Computed values

[HSE06@PBE] sodium bismuth sulfide(11-20) in R-3m, 8.0-Å-thick slab: E_vac − E_VBM = 5.21 eV
[HSE06] Sn2Ge2HfSi3O16 in Pmm2: calculated E_g = 4.01 eV
[PW91] Ti3Ta2NbC6 in C2/m: density of states within about 0.4 eV of the Fermi energy = 0.315 states/eV per atom
[PET-OMat-S (machine-learned potential)] CdHgS2(11-20) in R3m, 10.5-Å-thick slab: surface energy γ = 0.26 J m⁻²
[PBE+D3] AlAs in Pa-3, neutral Al vacancy, 32-atom cell: calculated energy gap between occupied and unoccupied states = 0.000 eV
[PBE] baddeleyite-type hafnia(001), 7.9-Å-thick slab: average distance from each atom to its closest neighbor = 1.993 Å, geometric slab thickness excluding atomic radii = 7.255 Å, shortest interatomic distance = 1.971 Å
[PBEsol] Pt2GeSi, slab model of the (100) surface, thickness: approx. 7 Å, indexing: ordered cell, substitution: Pd for outermost Ge: work function φ = 4.93 eV
[PBE+D3(BJ)] InGa3Se3S in P3m1: a-axis lattice constant = 3.784 Å, lattice parameter c = 16.03 Å
[PBEsol+D3(BJ)] antimony sulfide in C2/m, free-standing 2D crystal, 1-layer: E_vac − E_VBM = 6.00 eV
[PBEsol] Ga3YN4 in P-43m, Co substituting for Y, 1 in 4: a-axis lattice constant = 4.636 Å, mean dopant-site bond length (CN = 4) = 1.939 Å, change in cell volume per atom = -3.257 %
[r²SCAN+rVV10] KCNS in Pbcm, O substituting for N, 1 in 8: net magnetic moment of the simulation cell (spin only) = 1 μB, largest local spin magnetic moment μ_spin = 0.156 μB
[rVV10] AgNO2 in Imm2, sheet, 1 layer: enthalpy of formation = -0.08 eV atom⁻¹